{"compound": "intermetallic ScZrIr6", "space_group": "P4/mmm", "method": "r²SCAN", "Sc 3d orbital occupancy per atom": 2.0, "occupied Sc 3d band center relative to the Fermi level [eV]": -2.73, "Zr 4d orbital occupancy per atom": 3.1, "occupied Zr 4d band center relative to the Fermi level [eV]": -3.27, "Ir 5d orbital occupancy per atom": 7.9, "occupied Ir 5d band center relative to the Fermi level [eV]": -2.96}
{"compound": "cerium neptunium sulfide CeNpS4", "space_group": "P4/mmm", "method": "r²SCAN", "Ce 5d orbital occupancy per atom": 2.0, "Ce 4f orbital occupancy per atom": 1.1, "occupied Ce 4f band center relative to the valence band maximum [eV]": -0.84, "Np 6d orbital occupancy per atom": 2.2, "Np 5f orbital occupancy per atom": 4.0, "occupied Np 5f band center relative to the valence band maximum [eV]": -0.54}
{"compound": "rubidium palladium hydride RbPdH2", "space_group": "Cmcm", "method": "r²SCAN", "Rb 4p orbital occupancy per atom": 6.0, "occupied Rb 4p band center relative to the Fermi level [eV]": -12.86, "Pd 4d orbital occupancy per atom": 9.4, "occupied Pd 4d band center relative to the Fermi level [eV]": -3.11, "H 1s orbital occupancy per atom": 1.2, "occupied H 1s band center relative to the Fermi level [eV]": -5.44}
{"compound": "Ti3Ni2Zn3", "space_group": "P-62m", "method": "r²SCAN", "Ti 3d orbital occupancy per atom": 3.1, "occupied Ti 3d band center relative to the Fermi level [eV]": -1.98, "Ni 3d orbital occupancy per atom": 8.8, "occupied Ni 3d band center relative to the Fermi level [eV]": -2.79, "Zn 3d orbital occupancy per atom": 9.9, "occupied Zn 3d band center relative to the Fermi level [eV]": -7.32}
{"compound": "calcium nickel phosphide Ca2Ni2P", "space_group": "C2/c", "method": "r²SCAN", "Ni 3d orbital occupancy per atom": 9.0, "occupied Ni 3d band center relative to the Fermi level [eV]": -2.00, "P 3p orbital occupancy per atom": 4.4, "occupied P 3p band center relative to the Fermi level [eV]": -4.28}
{"compound": "thallium rhodium fluoride Tl2RhF8", "space_group": "C2/m", "method": "r²SCAN", "Tl 6s orbital occupancy per atom": 1.0, "occupied Tl 6s band center relative to the Fermi level [eV]": -5.25, "Tl 6p orbital occupancy per atom": 0.5, "occupied Tl 6p band center relative to the Fermi level [eV]": -5.67, "Rh 4d orbital occupancy per atom": 7.0, "occupied Rh 4d band center relative to the Fermi level [eV]": -2.71}
{"compound": "intermetallic HfBi", "space_group": "P2_13", "method": "r²SCAN", "Hf 5d orbital occupancy per atom": 3.2, "occupied Hf 5d band center relative to the Fermi level [eV]": -2.14, "Bi 6s orbital occupancy per atom": 1.6, "occupied Bi 6s band center relative to the Fermi level [eV]": -11.65, "Bi 6p orbital occupancy per atom": 3.4, "occupied Bi 6p band center relative to the Fermi level [eV]": -3.49}
{"compound": "zirconium niobium telluride ZrNbTe4", "space_group": "C2/m", "method": "r2SCAN+rVV10", "Zr 4d orbital occupancy per atom": 3.0, "occupied Zr 4d band center relative to the Fermi level [eV]": -2.79, "Nb 4d orbital occupancy per atom": 4.2, "occupied Nb 4d band center relative to the Fermi level [eV]": -2.71, "Te 5s orbital occupancy per atom": 1.8, "occupied Te 5s band center relative to the Fermi level [eV]": -11.35}
{"compound": "intermetallic NiRuGa2", "space_group": "Fm-3m", "method": "r²SCAN", "Ni 3d orbital occupancy per atom": 8.9, "occupied Ni 3d band center relative to the Fermi level [eV]": -2.42, "Ru 4d orbital occupancy per atom": 7.6, "occupied Ru 4d band center relative to the Fermi level [eV]": -2.74, "Ga 4s orbital occupancy per atom": 1.0, "occupied Ga 4s band center relative to the Fermi level [eV]": -8.17}
{"compound": "barium iron titanium oxide Ba2FeTiO6", "space_group": "P3m1", "method": "r2SCAN+U", "Ba 5p orbital occupancy per atom": 5.9, "occupied Ba 5p band center relative to the Fermi level [eV]": -10.90, "Fe 3d orbital occupancy per atom": 5.7, "occupied Fe 3d band center relative to the Fermi level [eV]": -5.99, "Ti 3d orbital occupancy per atom": 2.0, "occupied Ti 3d band center relative to the Fermi level [eV]": -3.57}
{"compound": "C9H13Cl2N3O", "space_group": "P-1", "method": "r2SCAN+rVV10", "C 2p orbital occupancy per atom": 2.7, "occupied C 2p band center relative to the valence band maximum [eV]": -5.32, "H 1s orbital occupancy per atom": 0.5, "occupied H 1s band center relative to the valence band maximum [eV]": -6.83, "O 2p orbital occupancy per atom": 5.0, "occupied O 2p band center relative to the valence band maximum [eV]": -4.89}
{"compound": "CmSb3O9", "space_group": "Cmcm", "method": "r²SCAN", "Sb 5p orbital occupancy per atom": 1.1, "occupied Sb 5p band center relative to the valence band maximum [eV]": -4.82, "O 2p orbital occupancy per atom": 5.0, "occupied O 2p band center relative to the valence band maximum [eV]": -2.53}
{"compound": "C14H17N3O5", "space_group": "P-1", "method": "r2SCAN+rVV10", "N 2p orbital occupancy per atom": 3.8, "occupied N 2p band center relative to the valence band maximum [eV]": -5.19}
{"compound": "scandium titanium tantalum oxide ScTiTaO6", "space_group": "P4_2nm", "method": "r²SCAN", "O 2p orbital occupancy per atom": 4.9, "occupied O 2p band center relative to the valence band maximum [eV]": -2.67}
{"compound": "manganese tantalum sulfide MnTa2S5", "space_group": "Cmcm", "method": "r2SCAN+rVV10", "Mn 3d orbital occupancy per atom": 5.6, "occupied Mn 3d band center relative to the Fermi level [eV]": -2.58, "Ta 5d orbital occupancy per atom": 3.8, "S 3p orbital occupancy per atom": 4.5, "occupied S 3p band center relative to the Fermi level [eV]": -3.89}
{"compound": "Ti2TeS3", "space_group": "Pm", "method": "r2SCAN+rVV10", "Ti 3d orbital occupancy per atom": 2.7, "occupied Ti 3d band center relative to the Fermi level [eV]": -3.31, "Te 5s orbital occupancy per atom": 1.9, "occupied Te 5s band center relative to the Fermi level [eV]": -11.13, "Te 5p orbital occupancy per atom": 4.2, "occupied Te 5p band center relative to the Fermi level [eV]": -2.61}